{"formula": "LiCd2InTeSe3", "sg": "Cm, no. 8", "xc": "r2SCAN", "electron effective mass m* [mₑ]": 0.16}
{"formula": "SrAu2SiSSe3", "sg": "P1, no. 1", "xc": "PBEsol", "electron effective mass m* [mₑ]": 0.26}
{"formula": "In3Ga5Se5S3", "sg": "P3m1", "xc": "HSE06+D3(BJ)", "electron effective mass m* [mₑ]": 0.16}
{"formula": "RbPtO6I", "sg": "P312, no. 149", "xc": "r2SCAN", "remark": "doubtful", "electron effective mass m* [mₑ]": 1.92}
{"formula": "Au2Al2Se3Te", "sg": "C2", "xc": "r2SCAN+D3(BJ)-ATM", "electron effective mass m* [mₑ]": 0.18}
{"formula": "CsSnH2Br", "sg": "Cm, no. 8", "xc": "SOGGA", "electron effective mass m* [mₑ]": 0.50}
{"formula": "SrAl2S4", "sg": "I422, no. 97", "xc": "PBEsol+SOC", "electron effective mass m* [mₑ]": 0.45}
{"formula": "ZrGeSiN4", "sg": "Imma", "xc": "r2SCAN", "electron effective mass m* [mₑ]": 0.40}
{"formula": "Ga4AlAs2P3", "sg": "Imm2, no. 44", "xc": "r2SCAN", "electron effective mass m* [mₑ]": 0.32}
{"formula": "Cs2OsO2Cl4", "sg": "C2/m, no. 12", "xc": "BEEF-vdW", "remark": "doubtful", "electron effective mass m* [mₑ]": 8.20}
{"formula": "KLiZnSe2", "sg": "I-4m2", "xc": "SOGGA", "electron effective mass m* [mₑ]": 0.18}
{"formula": "Cu6TaVTe8", "sg": "P-4m2, no. 115", "xc": "PBEsol", "electron effective mass m* [mₑ]": 1.11}
{"formula": "SnPtS2Se2", "sg": "C2/m", "xc": "optB88-vdW", "remark": "doubtful", "electron effective mass m* [mₑ]": 0.47}
{"formula": "CaZnSiTe4", "sg": "I-4", "xc": "r2SCAN", "electron effective mass m* [mₑ]": 1.81}
{"formula": "Y2H2ClI3", "sg": "P3m1, no. 156", "xc": "r2SCAN+D3(BJ)", "electron effective mass m* [mₑ]": 1.00}
{"formula": "MgCd3HgO5", "sg": "P1, no. 1", "xc": "HSE06", "electron effective mass m* [mₑ]": 0.19}
{"formula": "Cu2CaSnSSe3", "sg": "Cm, no. 8", "xc": "PBEsol", "electron effective mass m* [mₑ]": 0.11}
{"formula": "Pb3SeO4I2", "sg": "Amm2, no. 38", "xc": "r2SCAN", "remark": "doubtful: two programs disagree under PBEsol", "electron effective mass m* [mₑ]": 0.52}
{"formula": "InPS3", "sg": "Cmc21", "xc": "r2SCAN+D3(BJ)", "electron effective mass m* [mₑ]": 0.35}
{"formula": "Mo3WS12", "sg": "P4", "xc": "r2SCAN+D3(BJ)", "electron effective mass m* [mₑ]": 0.39}
{"formula": "YTlGeBr6", "sg": "P312, no. 149", "xc": "mBEEF", "electron effective mass m* [mₑ]": 2.05}
{"formula": "CaZn2Ga2N4", "sg": "Cm, no. 8", "xc": "LMBJ", "electron effective mass m* [mₑ]": 0.26}
{"formula": "SbAsV2O8", "sg": "P2", "xc": "r2SCAN", "electron effective mass m* [mₑ]": 1.32}
{"formula": "Ag2PAsO6", "sg": "P-1, no. 2", "xc": "AM05", "electron effective mass m* [mₑ]": 0.40}
{"formula": "Sr3Sc4O9", "sg": "R3", "xc": "SOGGA", "electron effective mass m* [mₑ]": 0.65}
{"formula": "Mg4Bi2O", "sg": "I4/mmm, no. 139", "xc": "HSE06", "remark": "doubtful: the gap is so narrow that the bands may be inverted", "electron effective mass m* [mₑ]": 0.22}
{"formula": "CsLiGeF6", "sg": "P312", "xc": "BEEF-vdW", "electron effective mass m* [mₑ]": 0.68}
{"formula": "LiAg3ZrSe4", "sg": "P-43m, no. 215", "xc": "PBEsol", "electron effective mass m* [mₑ]": 0.25}
{"formula": "SrCu2SiS4", "sg": "I-42m, no. 121", "xc": "r2SCAN", "remark": "doubtful", "electron effective mass m* [mₑ]": 0.51}
{"formula": "RbIrS2", "sg": "R-3m, no. 166", "xc": "r2SCAN", "electron effective mass m* [mₑ]": 0.39}
{"formula": "BeHgS2", "sg": "I-42d, no. 122", "xc": "rMGGAC", "electron effective mass m* [mₑ]": 0.28}
{"formula": "Sr2ThLi2Se5", "sg": "C2/m, no. 12", "xc": "r2SCAN+SOC", "electron effective mass m* [mₑ]": 0.57}